compound, space group, case, functional, result
anatase titanium(IV) oxide, -, "substitutional Cr impurity at the Ti site (Cr_{Ti}), net charge +1, electron spin 1/2, roughly Cs local symmetry", PBEsol on HSE06 geometries, net spin on all the Cr atoms 1.00 electrons; net spin on all the O atoms -0.05 electrons; net spin on all the Ti atoms 0.05 electrons
rutile GeO2, P42/mnm, "Cr on Ge's site, charge +1, spin 1/2, about D2h symmetry", DFT-HSE06, net spin on all the Cr atoms 1.29 electrons; net spin on all the Ge atoms 0.04 electrons; net spin on all the O atoms -0.33 electrons